{"compound": "tetragonal La2O5Pt2", "space_group": "P4_2/m", "method": "DFT (r2SCAN)", "⟨V_Bader⟩(La) [Å3]": 17.4, "⟨V_Bader⟩(Pt) [Å3]": 17.9, "⟨V_Bader⟩(O) [Å3]": 11.4}
{"compound": "orthorhombic C10H8N6Se2Zn", "space_group": "Cmce", "method": "r²SCAN+rVV10", "⟨V_Bader⟩(Zn) [Å3]": 9.5, "⟨V_Bader⟩(C) [Å3]": 9.9, "⟨V_Bader⟩(N) [Å3]": 15.4, "⟨V_Bader⟩(H) [Å3]": 5.8, "⟨V_Bader⟩(Se) [Å3]": 37.9}
{"compound": "hexagonal Ge4Ni6Sc", "space_group": "P-6m2", "method": "DFT (r2SCAN)", "⟨V_Bader⟩(Sc) [Å3]": 11.1, "⟨V_Bader⟩(Ni) [Å3]": 12.2, "⟨V_Bader⟩(Ge) [Å3]": 14.8}
{"compound": "tetragonal CuF4Sr", "space_group": "I4/mcm", "method": "DFT (r2SCAN)", "⟨V_Bader⟩(Sr) [Å3]": 16.0, "⟨V_Bader⟩(Cu) [Å3]": 10.9, "⟨V_Bader⟩(F) [Å3]": 14.4}